Simulation summary

Compound, Space group, System, Method, Remark, Substitution energy [eV]
stannite Cu2ZnSiTe4, "I-42m, No. 121", "point defect Ga(Cu), 1 in every 8 substituted", HSE06 hybrid DFT, doubtful: it includes the strain energy of another functional's geometry, 2.13
L12 VRh3, -, "point defect Mn(V), 1 in every 8 substituted", MACE-MPA-0 (machine-learned potential), -, 0.81
MnSe, I-4m2, "Fe substituting for Mn, 1 in 16", AM05, doubtful: it includes the strain energy of another functional's geometry, 0.88
monoclinic Cd4HgZn2S7, "Cm, No. 8", "point defect P(S) (site 3 of 7), 1 in every 21 substituted", DFT (PBEsol), -, 2.29
tetragonal Y2CuNi3Ge4, "P-4m2, No. 115", "point defect Pb(Ge) (site 2 of 3), 1 in every 12 substituted", r²SCAN+SOC, -, 1.73
rhombohedral Mo7Cr, "R-3m, No. 166", "point defect W(Cr), 1 in every 4 substituted", HSE06 hybrid DFT, -, -1.41
tetragonal MnPd6In, "P4/mmm, No. 123", "point defect Pb(In), 1 in every 4 substituted", HSE06 hybrid DFT, -, 0.55
orthorhombic HfPtSi, "Pnma, No. 62", "point defect Bi(Si), 1 in every 8 substituted", PET-OMat-S (machine-learned potential), -, 3.21
triclinic Sb6Se2Te7, "P1, No. 1", "point defect Sn(Sb) (site 6 of 6), 1 in every 12 substituted", rVV10, -, -0.18
trigonal Rb2KRhCl6, "P-3m1, No. 164", "point defect Te(Cl), 1 in every 18 substituted", HSE06 hybrid DFT, -, 2.54
Sb3AsS6, -, "Te substituting for S (site 4 of 6) in a sheet, 1 in 18", HSE06 hybrid DFT, doubtful: the cell isn't fully relaxed, 0.16
Pt2AuZn7, P3m1, "Co substituting for Pt (8-fold site), 1 in 6", DFT (PBEsol), doubtful, 2.01
trigonal ZrPtS2Se2, "P-3m1, No. 164", "point defect Bi(Se), 1 in every 8 substituted", rVV10, -, 0.87
hexagonal Hf3O, "P6322, No. 182", "point defect F(O), 1 in every 6 substituted", DFT-LDA, doubtful: it includes the strain energy of another functional's geometry, 2.49
monoclinic ordered Mg0.5Hg0.25Zn0.25Te, "Pm, No. 6", "point defect I(Te) (next to 1 Hg, 1 Mg and 2 Zn), 1 in every 16 substituted", HSE06 hybrid DFT, -, 0.95
TeSe2, C2, "Sb substituting for Te, 1 in 8", rVV10, -, -0.23
Ti6Pt7Al16, Fm-3m, "Hf substituting for Ti, 1 in 6", r2SCAN meta-GGA, -, -0.31
Sn3Si4Ge7, R3, "As substituting for Ge (site 2 of 3), 1 in 14", HSE06 hybrid DFT, "doubtful: differences from other cells or methods may come from unequal k-meshes, smearings or other settings", 0.86
rhombohedral MgYSc4Se8, "R3m, No. 160", "point defect S(Se) (next to 1 Mg and 3 Sc), 1 in every 16 substituted", r2SCAN meta-GGA, -, -0.34
RhGe4, P3121, "In substituting for Ge (site 1 of 3), 1 in 24", HSE06 hybrid DFT, -, 0.17
TaSe2, P-6m2, "Cl substituting for Se (site 1 of 4), 1 in 24", optB88-vdW, doubtful: it includes the strain energy of another functional's geometry, -0.95
monoclinic Ca2Fe2Ge2N, "C2/m, No. 12", "point defect O(N), 1 in every 4 substituted", r2SCAN meta-GGA, -, -3.65
hexagonal GeO2, -, "point defect Bi(Ge), 1 in every 9 substituted", DFT (PBEsol), -, 3.33
trigonal Zr2Pd4ZnAl, "P-3m1, No. 164", "point defect In(Pd) (next to 4 Pd, 3 Zn and 4 Zr), 1 in every 16 substituted", mBEEF, doubtful: it includes the strain energy of another functional's geometry, 0.99
ZnGeO3 ilmenite, -, "point defect Te(Ge), 1 in every 8 substituted", r²SCAN+rVV10, -, 4.37
orthorhombic La2IrPt3Ga4, "C222, No. 21", "point defect In(Ga) (site 3 of 3), 1 in every 12 substituted", r2SCAN meta-GGA, -, 0.94
orthorhombic MgY2Rh4P3, "C222, No. 21", "point defect Sb(P) (8-fold site), 1 in every 9 substituted", vdW-DF2, doubtful: it includes the strain energy of another functional's geometry, 0.69
In3Au4Sb3Bi2, Cm, "Pb substituting for Bi (next to 4 Au and 6 Sb), 1 in 6", DFT (PBEsol), -, -0.08
orthorhombic Al4NP3, "Amm2, No. 38", "point defect Ga(Al) (next to 4 P), 1 in every 24 substituted", DFT-LDA, doubtful: it includes the strain energy of another functional's geometry, 0.37
D03 Fe3Al, -, "point defect Li(Fe) (next to 8 Fe), 1 in every 24 substituted", DFT (PBEsol), -, 1.18
Hf2AuN, P63/mmc, "Ag substituting for Au, 1 in 8", DFT (PBEsol), -, 0.89
monoclinic Sc3SbSe2, "C2/c, No. 15", "point defect Te(Se) (site 1 of 2), 1 in every 12 substituted", r²SCAN+SOC, doubtful: it includes the strain energy of another functional's geometry, 1.05